We ran r²SCAN on CuAl2Cr3S8 (R3m) and found that its G is 50 GPa and its E is 128 GPa.

We ran r²SCAN on Hᵢ in Ni₂Pd₄Pt₃ (I4mm) and found that its H binding energy (one added atom) is 0.10 eV, its volume occupied by a single inserted H atom is 2.5 Å3, its change in total magnetic moment of the cell on adding one H atom is -0.51 μB and its drop in the cell's total magnetization with one H atom added is 0.51 μB.

When NiGe(OH)₆ (P2₁) is calculated with r2SCANh (remark: the magnetic order is undecided), the total magnetic moment per atom is 0.00 μB per atom.

We ran PBEsol on Nb15MnC16 (Im-3m) and found that its density is 7.82 g cm⁻³, its formation energy ΔEcp relative to the most competing phases is 63 meV per atom and its Fermi-level density of states is 0.41 per eV per atom.

When Vac_Se⁰ in KNdTeSe (R3m) (under selenium-rich conditions) is calculated with r2SCAN+rVV10, the formation enthalpy is 4.95 eV.

When delta-LiAlO₂ is calculated with r²SCAN, the bulk modulus B0 is 171 GPa.

We ran r²SCAN on Ta₃NbC₃P₂ (P2/m) and found that its theoretical band-gap energy is 0.00 eV.

When a (112̄0) slab of LuInF₆ (R3̄) is calculated with r²SCAN, the E_surf is 0.86 J m-2.